crystal & space group & system & method & remark & result \\
\hline
bixbyite In2O3 & Ia-3 & Zn_In-Va_O associate, +1 charge state, on the indium site with 6 oxygen neighbors between 2.13 and 2.23 Å & DFT-r2SCAN & such values missed their lab check, which had only other elements & initial-state In 3d binding-energy shift from the perfect crystal (one atom 2.8 Å from the defect's centre) 0.62 eV; initial-state In 3d binding-energy shift from the perfect crystal (one atom 3.2 Å from the defect's centre) 0.88 eV; initial-state In 3d binding-energy shift from the perfect crystal (one atom 3.3 Å from the defect's centre) 0.77 eV; initial-state In 3d binding-energy shift from the perfect crystal (one atom 3.6 Å from the defect's centre) 0.26 eV; initial-state In 3d binding-energy shift from the perfect crystal (one atom 4.0 Å from the defect's centre) 0.20 eV; initial-state In 3d binding-energy shift from the perfect crystal (one atom 4.1 Å from the defect's centre) 0.10 eV \\
zinc-blende InP & - & P_In defect, defect charge of 0 & DFT-r2SCAN & such values missed their lab check, which had only other elements; one k-point can split like atoms by about 0.3 eV & initial-state In 3d binding-energy shift from the perfect crystal (mean over 3 atoms 4.7 Å from the defect's centre) -0.25 eV \\